CsCl-type RbBr (space group Pm-3m), (110) surface, 17.3 Å film
functional: PBE+D3
remark: doubtful: it includes the strain energy of another functional's geometry
γ_surf: 0.3 J/m2

MoSi6W2 (space group C2/m, No. 12), (001) surface plane, 8.9 Å thick
functional: GGA-PBE
γ_surf: 2.7 J/m2

HfSnO4 (space group Cmmm), (010) surface, 13.6 Å film
functional: PET-OMat-S (machine-learned potential)
γ_surf: 1.1 J/m2

NiPdSi2 (space group Pmn2_1, No. 31), (100) surface plane, 10.2 Å thick
functional: GGA-PBE
remark: doubtful: it includes the strain energy of another functional's geometry
γ_surf: 1.6 J/m2

HfO2 (space group P42/nmc), (100) surface, 5.4 Å film
functional: GGA-PBE
γ_surf: 1.7 J/m2

C3PbSi2 (space group Imm2, No. 44), (100) surface plane, 6.5 Å thick
functional: PW91
remark: doubtful: it includes the strain energy of another functional's geometry
γ_surf: 2.1 J/m2

AlN, (11-20) surface plane, 11.0 Å thick
functional: GGA-PBE
γ_surf: 2.2 J/m2

OZn (space group F-43m, No. 216), (110) surface plane, 6.5 Å thick
functional: GGA-PBEsol
γ_surf: 1.0 J/m2

CdS2Zn (space group P3m1, No. 156), (11-20) surface plane, 3.9 Å thick
functional: PET-MAD-S 1.6 (machine-learned potential)
γ_surf: 0.4 J/m2

Co2Sb (space group P4/nmm, No. 129), (100) surface plane, 9.3 Å thick
functional: GGA-PBEsol
γ_surf: 1.6 J/m2

RuIr (space group P-6m2), (11-20) surface, 9.5 Å film
functional: GGA-PBEsol
γ_surf: 3.7 J/m2

fluorite-type CoSi2 (space group Fm-3m, No. 225), (110) surface plane, 9.4 Å thick
functional: DFT-LDA
remark: doubtful: it includes the strain energy of another functional's geometry
γ_surf: 2.1 J/m2

GeNiPtSi (space group P2_1/m, No. 11), (010) surface plane, 3.5 Å thick
functional: DFT-LDA
remark: doubtful: it includes the strain energy of another functional's geometry
γ_surf: 1.5 J/m2

Au3Pd (space group I4/mmm, No. 139), (100) surface plane, 8.1 Å thick
functional: GGA-PBEsol
γ_surf: 1.4 J/m2

rock salt BaO (space group Fm-3m, No. 225), (110) surface plane, 7.8 Å thick
functional: GGA-PBEsol
γ_surf: 0.7 J/m2

Ta2NbC3 (space group Immm), (001) surface, 19.0 Å film
functional: GGA-PBE
γ_surf: 3.3 J/m2

Al4GaP5 (space group R3m, No. 160), (11-20) surface plane, 5.8 Å thick
functional: GGA-PBEsol
γ_surf: 1.0 J/m2

Ag2S (space group P4_32_12, No. 96), (100) surface plane, 8.9 Å thick
functional: GGA-PBEsol
γ_surf: 0.3 J/m2

C49 TiSi2 (space group Cmcm), (001) surface, 3.6 Å film
functional: GGA-PBEsol
γ_surf: 1.9 J/m2

O6Si2Sn (space group C2/c, No. 15), (001) surface plane, 7.7 Å thick
functional: PET-OMat-S (machine-learned potential)
γ_surf: 1.7 J/m2

Ge2PdPt (space group Pmn2_1, No. 31), (010) surface plane, 17.2 Å thick
functional: GGA-PBE
remark: doubtful: it includes the strain energy of another functional's geometry
γ_surf: 1.2 J/m2

AsIn6P2Sb3 (space group P31m, No. 157), (10-10) surface plane, 13.4 Å thick
functional: GGA-PBE
γ_surf: 0.3 J/m2

T′-La2CuO4 (space group I4/mmm), (100) surface, 4.0 Å film
functional: r²SCAN
remark: doubtful: it includes the strain energy of another functional's geometry
γ_surf: 1.1 J/m2

rock-salt YSb (space group Fm-3m), (001) surface, 9.2 Å film
functional: GGA-PBE
remark: doubtful: it includes the strain energy of another functional's geometry
γ_surf: 0.5 J/m2